We ran r2SCAN on the 197Au Mössbauer spectrum of Ca2CuAu2 (space group Immm, orthorhombic) and found that its quadrupole splitting (Au) is 3.19 mm/s, its field gradient Vzz (Au) is 29.9 ×10²¹ V/m² and its field gradient's asymmetry (Au) is 0.20.